clean (100) surface of TiN, reaction [C7H6O]* + Ru(tmm)(CO)3 → [C7H6O]Ru(tmm)(CO)2* + CO (Ru(tmm)(CO)3 = tricarbonyl(trimethylenemethane)ruthenium) at a full inhibitor layer of benzaldehyde (bound by benzaldehyde → benzaldehyde*; 2.2 per nm²), in-plane cell area 1.78 nm² | rev-vdW-DF2//r2SCAN+rVV10 (remark: not checked against measurements; a higher saddle may lie on the way; an unconfirmed saddle; its electronic state is in doubt; other bonds change too) | activation barrier relative to the adsorbed state 1.54 eV
amorphous HfO2 surface with 6.7 OH per nm², after dissociative adsorption Mo(cht)(CO)3 → Mo(cht)(CO)2* + CO, reaction Mo(cht)(CO)2* + H2 → Mo(cht)(CO)2(H2) (which leaves the surface), in-plane cell area 1.19 nm² | optB88-vdW//r2SCAN+rVV10 (remark: not checked against measurements; a higher saddle may lie on the way; one patch of a glass that a learned potential made; the precursor's own reaction is doubtful; the reference surface relaxed to a lower form; the surface rearranged as it relaxed) | activation barrier relative to the adsorbed state 0.76 eV | transition-state energy relative to the separated reactants 0.63 eV